Simulation summary

Task: estimate the r2SCAN meta-GGA result for one B atom captured by the C monovacancy in V₂AlC [P6₃/mmc] (B next to 6 V).
Answer: Bader charge on B -1.40 e and V_Bader(B) 10.5 Å^3

Q: What does r2SCAN meta-GGA give for an extra B atom in amorphous Ti38B25N37 (relaxed from the largest voids, mean over sites) (remark: a learned potential made the glass)?
A: The electrons lost by B at its resting site (Bader analysis) is 1.04 e, the QTAIM atomic volume of B at the equilibrium position is 6.0 Å^3, the B magnetic moment at the energy minimum is 0 Bohr magnetons and the d_min(B–X) at rest, X = any neighbouring atom is 1.47 angstrom.